Relaxed structures from a DFT study of interstitial V at the perfect screw dislocation in Si (Fd-3m)

They can include metastable forms and reference structures, such as a clean host or a free molecule. Learned potentials proposed many of the starting structures, and made any amorphous part.

The defect in the dipole's cell (Si576V, charge +3, net moment 3 μB), relaxed in r2SCAN:
577
Lattice="20.3435 -18.8596 1.9249 19.8426 18.8596 -1.9245 0 0 15.3992" pbc="T T T"
Si 28.893 9.823 -0.953
Si 13.284 8.964 -0.694
Si 26.657 9.09 -0.731
Si 13.277 6.608 -0.628
Si 15.503 9.77 -0.555
Si 24.409 13.013 -0.575
Si 17.761 5.877 -0.464
Si 24.441 5.92 -0.54
Si 19.979 6.683 -0.452
Si 19.972 9.041 -0.495
Si 22.193 9.844 -0.537
Si 15.503 12.128 -0.522
Si 22.188 12.204 -0.485
Si 17.721 12.931 -0.446
Si 17.79 3.522 -0.322
Si 17.7 15.286 -0.312
Si 19.91 16.103 -0.292
Si 13.566 -0.452 0.046
Si 15.731 0.364 -0.03
Si 39.058 0.385 0.01
Si 19.848 18.455 -0.042
Si 5.594 0.441 0.079
Si 28.808 0.556 0.35
Si 24.648 -3.505 0.398
Si 13.501 -2.81 0.359
Si 5.486 2.785 0.359
Si 34.545 3.481 0.396
Si 26.882 -2.715 0.534
Si 32.325 2.667 0.527
Si 11.316 -3.699 0.644
Si 7.718 3.508 0.608
Si 11.307 -6.017 0.719
Si 7.711 5.882 0.702
Si 29.148 -6.678 0.836
Si 30.024 6.683 0.854
Si 30.024 9.041 0.925
Si 9.054 -6.678 1.044
Si 9.926 6.649 1.048
Si 9.927 9.012 0.967
Si 31.357 -5.896 1.175
Si 27.773 6.014 1.172
Si 12.159 9.762 1.186
Si 25.544 9.856 1.241
Si 31.352 -3.515 1.27
Si 12.203 2.677 1.347
Si 27.739 3.693 1.284
Si 14.408 5.845 1.342
Si 25.544 12.22 1.301
Si 6.761 -2.662 1.377
Si 16.63 6.644 1.437
Si 23.324 6.701 1.4
Si 16.624 9.001 1.387
Si 23.32 9.062 1.368
Si 18.845 9.805 1.43
Si 14.378 12.912 1.39
Si 4.543 -3.484 1.501
Si 33.583 -2.799 1.527
Si 25.562 2.793 1.539
Si 14.423 3.486 1.49
Si 21.103 5.904 1.478
Si 18.837 12.161 1.474
Si 21.054 12.967 1.463
Si 10.283 -0.548 1.602
Si 18.916 2.735 1.633
Si 21.129 3.548 1.614
Si 21.026 15.321 1.606
Si 33.471 -0.456 1.815
Si 25.507 0.439 1.812
Si 23.342 -0.389 1.907
Si 2.194 0.415 1.907
Si 12.402 0.354 1.882
Si 18.982 0.385 1.903
Si 35.698 0.362 1.911
Si 16.776 -0.431 1.952
Si 6.673 -0.338 2.027
Si 19.161 -16.123 2.186
Si 21.371 -15.307 2.204
Si 21.277 -3.543 2.206
Si 16.829 -2.785 2.186
Si 21.35 -12.951 2.336
Si 19.089 -6.699 2.339
Si 21.308 -5.897 2.349
Si 14.616 -3.587 2.29
Si 23.488 -2.729 2.255
Si 35.663 2.704 2.274
Si 4.362 3.573 2.285
Si 16.89 -12.216 2.378
Si 23.568 -12.15 2.409
Si 16.879 -9.857 2.428
Si 23.567 -9.792 2.441
Si 19.101 -9.057 2.384
Si 14.632 -5.942 2.422
Si 14.666 -13.017 2.471
Si 25.792 -6.633 2.513
Si 10.152 -2.771 2.511
Si 12.418 -9.085 2.626
Si 25.787 -8.988 2.577
Si 12.416 -6.737 2.632
Si 28.049 -3.506 2.585
Si 31.166 3.496 2.569
Si 28.029 -5.874 2.7
Si 8.813 2.867 2.654
Si 31.16 5.86 2.704
Si 8.708 0.562 2.931
Si 28.782 0.586 2.889
Si 28.894 9.836 2.903
Si 7.933 -5.862 3.036
Si 11.059 5.847 3.04
Si 32.507 -6.744 3.101
Si 28.921 2.89 3.114
Si 26.665 9.08 3.143
Si 7.944 -3.494 3.155
Si 30.25 -2.775 3.223
Si 11.061 3.481 3.182
Si 13.281 6.635 3.227
Si 26.661 6.721 3.158
Si 13.276 8.999 3.161
Si 24.44 5.935 3.325
Si 15.502 9.779 3.296
Si 22.192 9.834 3.308
Si 15.495 12.137 3.328
Si 24.407 12.999 3.264
Si 34.711 -3.591 3.447
Si 17.756 5.868 3.383
Si 19.975 6.676 3.394
Si 19.97 9.033 3.352
Si 22.187 12.194 3.36
Si 17.714 12.939 3.406
Si 3.392 -2.719 3.482
Si 15.564 2.698 3.47
Si 17.781 3.511 3.523
Si 24.45 3.581 3.461
Si 17.689 15.296 3.542
Si 36.923 -2.787 3.551
Si 22.243 2.767 3.562
Si 19.901 16.106 3.564
Si 26.75 -0.357 3.703
Si 3.237 -0.378 3.824
Si 20.103 -0.405 3.85
Si 36.872 -0.434 3.787
Si 15.604 0.356 3.829
Si 22.293 0.418 3.822
Si 39.078 0.383 3.836
Si 19.825 18.456 3.834
Si 13.378 -0.458 3.929
Si 5.403 0.436 3.898
Si 32.501 0.36 3.863
Si 22.495 -16.095 4.104
Si 18.037 -15.344 4.143
Si 17.95 -3.569 4.124
Si 20.161 -2.757 4.102
Si 30.39 -0.558 4.139
Si 24.634 -3.494 4.239
Si 13.488 -2.802 4.208
Si 5.472 2.794 4.21
Si 18.011 -12.987 4.282
Si 24.688 -12.933 4.336
Si 20.231 -12.181 4.271
Si 20.223 -9.823 4.311
Si 15.755 -6.724 4.334
Si 22.438 -6.661 4.298
Si 17.974 -5.925 4.258
Si 34.527 3.491 4.258
Si 13.548 -12.235 4.441
Si 15.761 -9.081 4.368
Si 22.445 -9.021 4.352
Si 24.66 -5.857 4.393
Si 26.853 -2.678 4.356
Si 32.306 2.682 4.399
Si 26.911 -12.153 4.506
Si 13.542 -9.882 4.505
Si 26.912 -9.799 4.517
Si 11.255 -3.523 4.458
Si 7.657 3.683 4.494
Si 11.266 -5.897 4.556
Si 7.67 6.001 4.567
Si 29.15 -6.692 4.689
Si 30.024 6.662 4.693
Si 29.14 -9.05 4.763
Si 9.931 9.02 4.818
Si 30.022 9.025 4.768
Si 9.049 -6.661 4.903
Si 9.922 6.663 4.893
Si 31.399 -6.026 5.015
Si 27.806 5.905 5.039
Si 31.415 -3.707 5.09
Si 27.804 3.537 5.148
Si 12.157 9.774 5.066
Si 25.532 9.871 5.089
Si 6.77 -2.695 5.198
Si 12.214 2.648 5.224
Si 14.408 5.832 5.189
Si 16.626 8.999 5.234
Si 23.313 9.069 5.222
Si 25.531 12.227 5.154
Si 4.55 -3.502 5.338
Si 14.433 3.469 5.344
Si 21.096 5.908 5.329
Si 16.63 6.639 5.287
Si 23.313 6.712 5.253
Si 18.848 9.803 5.277
Si 18.842 12.162 5.319
Si 14.38 12.91 5.252
Si 21.062 12.968 5.309
Si 33.597 -2.815 5.379
Si 25.581 2.787 5.38
Si 8.688 0.532 5.451
Si 18.907 2.736 5.481
Si 21.116 3.553 5.462
Si 21.038 15.327 5.45
Si 25.665 0.442 5.641
Si 33.666 -0.458 5.694
Si 6.569 -0.372 5.732
Si 18.972 0.384 5.726
Si 16.781 -0.434 5.754
Si 23.449 -0.381 5.754
Si 2.19 0.413 5.807
Si 35.828 0.36 5.772
Si 12.298 0.323 5.875
Si 19.168 -16.126 6.03
Si 21.379 -15.316 6.05
Si 16.823 -2.785 6.025
Si 14.612 -3.592 6.134
Si 21.285 -3.535 6.059
Si 23.5 -2.722 6.109
Si 35.68 2.7 6.112
Si 4.358 3.571 6.141
Si 21.355 -12.959 6.184
Si 16.888 -12.211 6.23
Si 19.101 -9.052 6.236
Si 19.092 -6.695 6.192
Si 21.312 -5.891 6.2
Si 14.666 -13.012 6.33
Si 23.574 -12.158 6.259
Si 16.88 -9.853 6.28
Si 23.566 -9.801 6.289
Si 14.631 -5.947 6.262
Si 12.411 -9.084 6.448
Si 25.793 -9.021 6.42
Si 12.408 -6.727 6.433
Si 25.786 -6.659 6.354
Si 28.01 -3.512 6.397
Si 8.821 2.753 6.361
Si 31.134 3.49 6.44
Si 28.01 -5.878 6.54
Si 10.161 -2.881 6.504
Si 31.141 5.858 6.557
Si 30.371 -0.587 6.655
Si 28.892 9.82 6.746
Si 10.264 -0.576 6.78
Si 7.917 -5.859 6.894
Si 30.253 -2.892 6.928
Si 11.042 5.842 6.882
Si 32.502 -6.729 7.003
Si 7.913 -3.494 7.034
Si 11.029 3.475 7.003
Si 26.653 6.728 6.966
Si 13.284 8.964 7.007
Si 26.659 9.079 6.972
Si 28.924 2.782 7.086
Si 13.277 6.608 7.072
Si 15.503 9.769 7.145
Si 24.41 13.01 7.123
Si 17.763 5.876 7.236
Si 24.439 5.932 7.166
Si 19.981 6.683 7.248
Si 19.973 9.04 7.205
Si 22.194 9.843 7.163
Si 15.503 12.128 7.178
Si 22.188 12.203 7.215
Si 34.705 -3.596 7.306
Si 3.411 -2.72 7.323
Si 15.582 2.706 7.331
Si 24.446 3.578 7.29
Si 17.721 12.93 7.254
Si 36.914 -2.786 7.415
Si 22.238 2.767 7.402
Si 17.793 3.521 7.38
Si 17.7 15.286 7.388
Si 19.91 16.102 7.407
Si 32.395 0.321 7.567
Si 22.286 0.414 7.632
Si 13.568 -0.452 7.745
Si 3.369 -0.377 7.681
Si 20.08 -0.406 7.683
Si 26.651 -0.393 7.678
Si 36.864 -0.437 7.691
Si 15.733 0.364 7.668
Si 39.055 0.383 7.714
Si 19.848 18.454 7.659
Si 5.593 0.44 7.779
Si 20.151 -2.757 7.947
Si 28.756 0.546 7.905
Si 22.489 -16.093 7.965
Si 18.045 -15.34 7.987
Si 17.939 -3.565 7.971
Si 18.016 -12.985 8.128
Si 20.234 -12.182 8.116
Si 22.436 -6.668 8.147
Si 17.965 -5.923 8.107
Si 24.638 -3.516 8.088
Si 13.502 -2.81 8.059
Si 5.486 2.785 8.058
Si 34.534 3.472 8.093
Si 24.69 -12.933 8.195
Si 20.224 -9.825 8.158
Si 15.754 -9.081 8.219
Si 22.444 -9.025 8.199
Si 15.745 -6.723 8.185
Si 24.658 -5.873 8.239
Si 26.858 -2.712 8.226
Si 32.317 2.643 8.209
Si 13.531 -12.226 8.292
Si 11.316 -3.699 8.344
Si 7.718 3.507 8.307
Si 26.905 -12.134 8.404
Si 13.526 -9.862 8.352
Si 26.908 -9.784 8.394
Si 11.306 -6.018 8.419
Si 7.71 5.881 8.402
Si 29.145 -6.681 8.531
Si 30.02 6.676 8.547
Si 29.144 -9.044 8.614
Si 30.024 9.036 8.623
Si 9.054 -6.68 8.745
Si 9.925 6.647 8.748
Si 9.927 9.01 8.666
Si 31.355 -5.906 8.883
Si 27.772 6.006 8.879
Si 12.16 9.759 8.889
Si 25.544 9.856 8.938
Si 31.347 -3.529 8.975
Si 12.203 2.677 9.046
Si 27.75 3.682 8.971
Si 14.408 5.844 9.042
Si 25.544 12.221 9.001
Si 6.761 -2.662 9.076
Si 16.63 6.643 9.136
Si 23.323 6.707 9.103
Si 16.625 9.001 9.086
Si 23.319 9.067 9.073
Si 18.845 9.804 9.129
Si 14.379 12.908 9.092
Si 4.543 -3.485 9.199
Si 33.577 -2.808 9.234
Si 25.567 2.802 9.217
Si 14.423 3.485 9.19
Si 21.104 5.906 9.181
Si 18.838 12.161 9.173
Si 21.055 12.966 9.162
Si 10.283 -0.548 9.301
Si 18.92 2.736 9.339
Si 21.134 3.55 9.317
Si 21.028 15.321 9.305
Si 33.459 -0.465 9.521
Si 25.493 0.446 9.503
Si 23.334 -0.393 9.615
Si 2.194 0.415 9.607
Si 12.402 0.354 9.58
Si 18.983 0.385 9.6
Si 35.688 0.357 9.62
Si 16.777 -0.432 9.651
Si 6.673 -0.338 9.727
Si 19.159 -16.124 9.884
Si 21.369 -15.309 9.903
Si 21.272 -3.546 9.904
Si 16.829 -2.785 9.884
Si 23.483 -2.736 9.948
Si 21.349 -12.953 10.035
Si 19.086 -6.702 10.038
Si 21.305 -5.901 10.047
Si 14.616 -3.588 9.989
Si 35.661 2.701 9.968
Si 4.362 3.573 9.984
Si 16.885 -12.221 10.076
Si 23.567 -12.153 10.109
Si 16.876 -9.862 10.126
Si 23.565 -9.795 10.14
Si 19.098 -9.06 10.083
Si 14.631 -5.943 10.121
Si 14.662 -13.025 10.166
Si 25.786 -6.639 10.209
Si 10.152 -2.77 10.21
Si 12.416 -9.087 10.324
Si 25.785 -8.993 10.276
Si 12.416 -6.739 10.331
Si 28.029 -3.521 10.268
Si 31.177 3.473 10.26
Si 28.025 -5.887 10.397
Si 28.787 0.532 10.445
Si 8.812 2.867 10.354
Si 31.153 5.846 10.394
Si 8.708 0.562 10.63
Si 28.896 9.838 10.599
Si 7.934 -5.862 10.734
Si 11.058 5.846 10.739
Si 32.508 -6.749 10.805
Si 28.931 2.856 10.816
Si 26.655 6.734 10.844
Si 26.664 9.092 10.845
Si 7.944 -3.493 10.854
Si 30.224 -2.791 10.926
Si 11.06 3.481 10.881
Si 13.282 6.633 10.928
Si 13.277 8.995 10.862
Si 24.442 5.935 11.029
Si 15.503 9.778 10.996
Si 22.19 9.838 11.01
Si 15.497 12.134 11.028
Si 24.406 13.002 10.963
Si 34.713 -3.595 11.148
Si 24.472 3.577 11.146
Si 17.755 5.869 11.084
Si 19.974 6.677 11.094
Si 19.969 9.034 11.052
Si 22.186 12.196 11.062
Si 17.715 12.938 11.105
Si 3.393 -2.718 11.18
Si 15.563 2.698 11.17
Si 17.779 3.512 11.223
Si 17.693 15.295 11.241
Si 36.924 -2.788 11.252
Si 22.255 2.77 11.267
Si 19.903 16.106 11.263
Si 26.731 -0.435 11.361
Si 3.24 -0.378 11.522
Si 36.872 -0.435 11.488
Si 15.602 0.356 11.527
Si 22.278 0.419 11.515
Si 39.079 0.383 11.537
Si 19.83 18.457 11.533
Si 13.377 -0.458 11.627
Si 20.091 -0.408 11.553
Si 5.404 0.436 11.597
Si 32.478 0.362 11.576
Si 22.495 -16.095 11.803
Si 18.035 -15.347 11.842
Si 17.947 -3.572 11.824
Si 20.159 -2.76 11.801
Si 30.342 -0.551 11.807
Si 24.614 -3.514 11.934
Si 13.488 -2.802 11.907
Si 5.473 2.794 11.91
Si 18.009 -12.99 11.98
Si 24.688 -12.933 12.036
Si 20.229 -12.184 11.97
Si 20.22 -9.826 12.01
Si 15.753 -6.727 12.033
Si 22.431 -6.669 11.997
Si 17.972 -5.928 11.958
Si 34.538 3.492 11.955
Si 13.544 -12.245 12.137
Si 15.758 -9.086 12.067
Si 22.442 -9.027 12.051
Si 24.655 -5.873 12.093
Si 26.839 -2.731 12.061
Si 32.318 2.687 12.097
Si 26.911 -12.153 12.206
Si 13.538 -9.889 12.203
Si 26.911 -9.799 12.217
Si 11.255 -3.522 12.157
Si 7.658 3.684 12.194
Si 11.266 -5.896 12.254
Si 7.67 6.002 12.268
Si 29.15 -6.696 12.387
Si 30.041 6.668 12.387
Si 29.141 -9.054 12.463
Si 9.931 9.02 12.518
Si 30.023 9.032 12.465
Si 9.05 -6.659 12.602
Si 9.922 6.663 12.593
Si 31.397 -6.023 12.716
Si 27.81 5.959 12.735
Si 31.413 -3.7 12.788
Si 12.158 9.774 12.765
Si 25.529 9.879 12.789
Si 6.771 -2.694 12.897
Si 12.212 2.647 12.924
Si 27.832 3.592 12.862
Si 14.407 5.831 12.889
Si 16.626 8.999 12.934
Si 23.313 9.069 12.922
Si 25.53 12.233 12.854
Si 4.55 -3.501 13.038
Si 14.431 3.468 13.044
Si 21.095 5.909 13.029
Si 16.629 6.639 12.987
Si 23.312 6.71 12.954
Si 18.847 9.804 12.977
Si 18.842 12.162 13.019
Si 14.382 12.91 12.95
Si 21.061 12.97 13.01
Si 33.598 -2.815 13.078
V 28.149 0.991 13.103
Si 25.605 2.772 13.078
Si 8.688 0.532 13.15
Si 18.907 2.736 13.18
Si 21.118 3.554 13.161
Si 21.039 15.328 13.15
Si 25.616 0.397 13.326
Si 33.657 -0.458 13.395
Si 6.569 -0.371 13.432
Si 18.963 0.384 13.426
Si 16.774 -0.435 13.454
Si 23.396 -0.404 13.457
Si 2.193 0.414 13.506
Si 35.824 0.361 13.47
Si 12.297 0.323 13.575
Si 19.168 -16.126 13.729
Si 21.379 -15.316 13.749
Si 16.822 -2.785 13.725
Si 14.611 -3.592 13.833
Si 21.278 -3.538 13.761
Si 23.5 -2.742 13.814
Si 35.684 2.702 13.814
Si 4.358 3.572 13.84
Si 21.355 -12.959 13.884
Si 16.889 -12.211 13.929
Si 19.101 -9.053 13.936
Si 19.091 -6.696 13.893
Si 21.312 -5.895 13.901
Si 14.667 -13.011 14.028
Si 23.574 -12.158 13.959
Si 16.88 -9.853 13.979
Si 23.566 -9.802 13.989
Si 14.632 -5.947 13.962
Si 12.413 -9.083 14.146
Si 25.793 -9.023 14.121
Si 12.407 -6.726 14.132
Si 25.785 -6.661 14.056
Si 28.009 -3.525 14.098
Si 8.821 2.754 14.061
Si 31.179 3.522 14.135
Si 28.013 -5.889 14.242
Si 10.161 -2.881 14.203
Si 31.153 5.885 14.262
Si 30.349 -0.547 14.388
Si 10.263 -0.576 14.48
Si 7.917 -5.857 14.594
Si 30.244 -2.873 14.614
Si 11.042 5.842 14.582
Si 32.503 -6.729 14.701
Si 7.913 -3.493 14.733
Si 11.029 3.475 14.703
Si 26.647 6.74 14.672
Si 28.993 2.829 14.83
Si 34.71 -3.596 15.004
Si 3.412 -2.719 15.023
Si 15.58 2.706 15.029
Si 24.459 3.558 15.003
Si 36.918 -2.786 15.112
Si 22.239 2.765 15.097
Si 22.271 0.416 15.345
Si 32.402 0.351 15.263
Si 3.369 -0.376 15.38
Si 20.067 -0.409 15.381
Si 26.688 -0.393 15.373
Si 36.869 -0.436 15.385
Si 20.15 -2.758 15.65
Si 22.49 -16.092 15.664
Si 18.049 -15.338 15.687
Si 17.938 -3.565 15.671
Si 18.017 -12.983 15.828
Si 20.235 -12.179 15.816
Si 22.44 -6.663 15.848
Si 17.966 -5.922 15.808
Si 24.69 -12.931 15.895
Si 20.226 -9.822 15.858
Si 15.758 -9.077 15.919
Si 22.448 -9.021 15.899
Si 15.746 -6.72 15.885
Si 24.666 -5.867 15.941
Si 13.544 -12.215 15.991
Si 26.906 -12.133 16.104
Si 13.53 -9.853 16.052
Si 26.91 -9.783 16.095
Si 29.146 -9.042 16.315
